NiCu2AsS4 [I-42m, no. 121], (100) slab, 13.0-Å-thick slab; HISS; work function 5.61 eV
Sn4CuNiCa2 [Amm2, no. 38], (110) slab, 7.8-Å-thick slab; HSE06 hybrid DFT; work function 3.88 eV
V2ZnN [R-3m], (11-20) surface, 4.3 Å film; SG4; work function 3.77 eV
YLa2Mg5 [I4/mmm, no. 139], (110) slab, 7.7-Å-thick slab; r2SCAN meta-GGA; work function 3.33 eV
Zn3Ni2Pd2 [R-3m, no. 166], (001) slab, 12.0-Å-thick slab; r2SCAN meta-GGA; work function 4.62 eV
CuRu4Zr5 [P4/mmm, no. 123], (101) slab, 12.6-Å-thick slab; DFT-LDA; work function 3.39 eV
Cu5CoTi6 [C2/m, no. 12], (001) slab, 6.3-Å-thick slab; DFT (PBEsol); work function 4.12 eV
TiRu2Al [P4/mmm], (110) surface, 6.4 Å film; DFT (PBEsol); work function 4.72 eV
AuZr8 [I4/mmm, no. 139], (100) slab, 9.6-Å-thick slab; HISS; work function 3.44 eV
Mo4Ta5Hf [P4/mmm, no. 123], (110) slab, 6.8-Å-thick slab; HSE12; work function 4.75 eV
NbYN2 [P6_3/mmc, no. 194], (11-20) slab, 7.9-Å-thick slab; MS1; work function 3.15 eV
GaAuMg6 [I4/mmm, no. 139], (100) slab, 12.3-Å-thick slab; OFR2; work function 3.82 eV
AgIr3Sc4 [R-3m, no. 166], (11-20) slab, 11.4-Å-thick slab; r2SCAN+SOC; work function 3.93 eV
BiIrP [P2_1/c, no. 14], (010) slab, 9.4-Å-thick slab; HSE12s (remark: doubtful); work function 4.71 eV
In3Pd2 [P4/mbm, no. 127], (100) slab, 3.6-Å-thick slab; r2SCAN meta-GGA; work function 4.34 eV
AuPt [Cmmm, no. 65], (100) slab, 5.6-Å-thick slab; r2SCAN+SOC; work function 5.06 eV
Bi2CuTi4 [I4/mcm, no. 140], (100) slab, 10.5-Å-thick slab; r2SCAN meta-GGA; work function 4.20 eV
Fe2B [I4/mcm, no. 140], (100) slab, 5.0-Å-thick slab; r2SCAN meta-GGA (remark: doubtful); work function 3.30 eV [expt.: Fe2B (I4/mcm): work function = 3.3 eV]
CuMn4S8 [F-43m, no. 216], (001) slab, 4.6-Å-thick slab; HSE06 hybrid DFT (remark: not the ground state); work function 5.88 eV
ZnIrScY, film with its surfaces parallel to the (110) planes, around 10 Å in thickness; r2SCAN meta-GGA; work function 3.37 eV
Al3Ir [P4_2/mnm, no. 136], (100) slab, 9.8-Å-thick slab; HSE06 hybrid DFT; work function 4.51 eV
AgAu5 [Cmmm, no. 65], (010) slab, 12.4-Å-thick slab; PBEsol+D3(BJ); work function 4.92 eV
Al4GaIr [I4_1/amd, no. 141], (010) slab, 4.2-Å-thick slab; r2SCAN meta-GGA; work function 4.47 eV
MgZr6Bi2 [P-62m], (10-10) surface, 6.7 Å film; DFT (PBEsol); work function 3.73 eV